surface dissociation step SiH₂Cl* + * → SiHCl* + H* on Ni/Si-terminated NiSi(111) by rev-vdW-DF2 (remark: not checked against measurements) -> energy of reaction with all species adsorbed separately -0.50 eV
NH₂/NH-terminated amorphous Si₃N₄ (4.3 NH₂/nm², 4.3 NH/nm²), reaction N-H* + RuCp2 → N-Ru(C5H5)* + CpH (RuCp2 = bis(cyclopentadienyl)ruthenium), 1.16 nm² supercell by optB88-vdW//r²SCAN+rVV10 (remark: not checked against measurements; its edge-sharing tetrahedra may be unusually reactive; one patch of a glass that a learned potential made; the slab has a lower form) -> ΔE, separated reactants → adsorbed products 0.73 eV, reaction energy between isolated reactants and isolated products 1.65 eV, E_des of the gaseous product 0.92 eV
amorphous Al₂O₃ with 7.2 OH/nm², reaction Ru(tmm)(CO)3 → Ru(tmm)(CO)2* + CO (Ru(tmm)(CO)3 = tricarbonyl(trimethylenemethane)ruthenium) at a full inhibitor layer of acetylacetone (enol) (bound by Hacac + OH* → C5H7O2* + H2O; 3.6 per nm²), less one molecule per cell,, 1.11 nm² supercell by rev-vdW-DF2//r²SCAN+rVV10 (remark: not checked against measurements; one patch of a glass that a learned potential made; the slab has a lower form) -> ΔE, separated reactants → adsorbed products 1.75 eV, reaction energy between isolated reactants and isolated products 1.76 eV
the reaction SiClI2* → SiClI* + I* on Si-terminated TiSi(210) (axes b < c < a) by rev-vdW-DF2 (remark: not checked against measurements) -> energy of reaction with all species adsorbed separately -0.17 eV
Langmuir–Hinshelwood step Mo(OH)* + H* → Mo* + H₂O* on Si-terminated tetragonal MoSi₂(112) by rev-vdW-DF2 (remark: this method puts whole depositions too far uphill) -> energy of reaction with all species adsorbed separately 1.60 eV
the reaction COOH* → CO2* + H* on Si-terminated NiSi2(111) by RPBE//rev-vdW-DF2 (remark: not checked against measurements) -> energy of reaction with all species adsorbed separately 0.07 eV
transfer of the acetylacetonate ligand from adsorbed Al(acac)Cl to the Al/Sc-terminated Al₃Sc(111) surface to give adsorbed AlCl, acac: acetylacetonate by RPBE//rev-vdW-DF2 (remark: this method puts whole depositions too far uphill) -> energy of reaction with all species adsorbed separately 0.06 eV
Si(100)-2×1 covered by OH and H (one each per dimer), same-side OH arrangement along the dimer row, reaction O-H* + O-MoO2Cl* → (O)2MoO2* + HCl (later ligand exchange; following O-H* + MoO2Cl2 → O-MoO2Cl* + HCl; the grafted Mo is bonded to one O of the surface), 1.18 nm² surface cell by RPBE//r²SCAN+rVV10 (remark: not checked against measurements) -> reaction energy ΔE_r to the isolated products 0.56 eV, energy of reaction to the adsorbed products (desorption not included) 0.58 eV, desorption energy of the gas-phase product -0.02 eV